formula & symmetry & case & functional & remark & result \\
\hline
monoclinic Ir$_2$NiAg$_3$ & #12 & - & LDA & doubtful: it includes the strain energy of another functional's geometry & formation energy 0.35 eV/atom \\
cubic GeF$_4$ & #217 & P = 2 GPa & AK13 & - & computed E$_g$ (direct) 7.699 eV \\
tetragonal MgSc$_2$Ni & #123 & - & r²SCAN & - & volumetric mass density 3.637 g/cc; mean nearest-neighbour (NN) spacing 2.823 angstrom; cell parameter a 3.162 angstrom; c lattice constant 7.895 angstrom; average distance from the Ni site to its 8 nearest neighbors 2.709 angstrom \\
hcp In & #194 & - & HSE06 & - & electronic DOS in a window of about ±0.2 eV centered on the Fermi energy 0.383 states/eV per atom; mean Fermi velocity ⟨v$_F$⟩ 15.83 10⁵ m/s \\
monoclinic RuBi$_2$O$_6$ & #12 & - & r²SCAN & - & computed band gap 0.00 eV \\
Sc2SSe2 & I41md & at 2 GPa & WC & - & computed E$_g$ (direct) 2.055 eV \\
orthorhombic La$_4$PtSeS$_2$ & #65 & - & HISS+SOC & - & electronic DOS in a window of about ±0.4 eV centered on the Fermi energy 0.480 states/eV per atom \\
orthorhombic Ag$_2$PtI$_3$Br & #38 & - & PBEsol & without LO-TO splitting & highest phonon wavenumber at q = 0 (without LO–TO splitting) 231 cm-1 \\